Simulation summary

GaAl3P4 (gallium aluminum phosphide) (space group P-43m, No. 215), Zn_Ga, ordered phase of the alloy by DFT-HSE06 -> d_min(Zn–P), q = -1 2.38 Å, zinc displacement from the lattice site in the -1 charge state 0.01 Å